DFT results

1. Ra<sub>3</sub>(AsO<sub>4</sub>)<sub>2</sub> in R-3m: DFT-r2SCAN formation energy -2.46 eV atom⁻¹
2. CaSn<sub>2</sub>Ge(SO<sub>4</sub>)<sub>6</sub> in R3: r2SCANh formation energy -1.61 eV atom⁻¹
3. chalcopyrite Ga<sub>0.5</sub>Al<sub>0.5</sub>P, (2 1 1) face: DFT-r2SCAN surface formation energy 1.17 J/m²
4. TaW<sub>2</sub>Pd in P4/nmm: DFT-r2SCAN incompressibility 264 GPa
5. YCuMg<sub>3</sub>S<sub>5</sub> in Pnnm: DFT-r2SCAN shear modulus 33 GPa, E 86 GPa
6. AlWO4F in C2/c: DFT-r2SCAN calculated band gap E<sub>g</sub> 4.83 eV
7. CsTlLa2Th2Ti2O12 in Pmma: DFT-r2SCAN magnetic moment 0.00 μB per atom
8. FeW<sub>18</sub>S<sub>35</sub> in P3m1: r2SCAN+rVV10 atomic volume 17.9 Å^3/atom